DFT results

Calculations on the reaction GeCl2(g) + H* → GeHCl2* (insertion in a surface bond) at a surface Sn atom next to Ge on H-covered Ge(001)-2×1 (2.56 nm² cell) with HSE06-D3(BJ)//r2SCAN+rVV10 (remark: not checked against measurements) yield an E<sub>ads</sub> before reaction (negative = bound) of -0.94 eV and an energy of reaction, from isolated reactants to product of -1.48 eV.

With DD-PBE0 on HSE06 geometries, we obtain for interstitial Ta (Ta<sub>i</sub>) in sapphire (Al<sub>2</sub>O<sub>3</sub>) (charge +1, spin 1, about S6 symmetry, nucleus: O with 4 Al at 1.82 to 1.98 Å, 4.48 Å from the atom with the most spin, mean of 6 alike) a ¹⁷O A<sub>iso</sub> of -0.50 MHz, an anisotropic part b of the ¹⁷O hyperfine interaction (A∥ = a<sub>iso</sub> + 2b) of -0.16 MHz, a ¹⁷O NQCC of 2.20 MHz and an integrated spin magnetization in the atom's Voronoi volume of 0.001 electrons.

Calculations on Na on Sr's site next to Na on Sr's site in tetragonal SrTiO3 [I4/mcm] (charge -1, spin 1/2, about C1 symmetry, nucleus: O with 2 Ti at 2.07 Å and 2 Sr at 2.75 to 2.79 Å, with the most spin) with DD-PBE0 on HSE06 geometries (remark: this charge is never the stable one; some of the distortion may be the host's own) yield a ¹⁷O A<sub>iso</sub> of -34.0 MHz, an anisotropic part b of the ¹⁷O hyperfine interaction (A∥ = a<sub>iso</sub> + 2b) of -102 MHz, a ¹⁷O NQCC of -11.8 MHz and an integrated spin magnetization in the atom's Voronoi volume of 0.682 electrons.

With harmonic transition-state theory on r2SCAN+rVV10//rev-vdW-DF2, we obtain for the splitting of surface-bound MoO<sub>2</sub>Br<sub>2</sub> into adsorbed MoOBr<sub>2</sub> and one oxygen adatom on the silicon-terminated (112) face of tetragonal MoSi<sub>2</sub> precovered with 8.1 chlorine atoms per square nanometer (cell cross-section 1.24 nm^2) (remark: the same calculation in rev-vdW-DF2 missed its lab check on clean surfaces' barriers; the layer has a lower arrangement that the search missed; the surface itself rearranges; the layer rearranges into a higher form than its reference, and a lower one may exist; may include a further rebuilding of the surface; any barrier to entering the layer is left out; may be too fast, as any rise to the separated fragments isn't counted) a log10 of the reactive sticking coefficient at 300 °C, neglecting site blocking by the layer of 0.0.